First-principles data

[r²SCAN ΔSCF on HSE06 geometries] model structure 3 for the SiO₂-on-Si(001) system, Si atom (bonded to 1 O at 1.64 Å and 3 Si at 2.30 to 2.37 Å; bonded to the added O; 0.8 Å into the Si from the interface) at a Si dangling bond (backed by three Si, a centre of the Pb family) with added OH (charge 0; 0.3 Å into the Si from the interface) in a stack (remark: atoms' shifts narrowly missed their lab check; one small model of the interface; includes a wider rearrangement of the stack; atoms move off their sites; the frozen core made Si's shifts 12% too large in test molecules): ΔE_B(Si 2p) referenced to the mean E_B inside the Si without the defect = 0.57 eV
[r²SCAN ΔSCF] diamond cubic Si in Fd-3m, Ge on Si's site next to Se on Si's site, charge +2, atom: Si with 3 Si at 2.35 to 2.36 Å and 1 Se at 2.49 Å, 2.5 Å from the defect (remark: such values missed their lab check; one k-point can split like atoms by about 0.3 eV; the frozen core may make Si's shifts 10 to 20% too large; less sure, as charge may have moved towards the hole): Si 2p core-electron binding energy shift (ΔCEBE) relative to the pristine lattice = 1.41 eV, screening contribution to the Si 2p binding-energy shift with respect to the pristine crystal = -0.07 eV